According to r2SCAN, K₂C₃O₃N₃H [No. 63] has a density of 2.30 g/cm³, an energy above competing phases of -22 meV/atom and a cohesive energy of 5.17 eV/atom.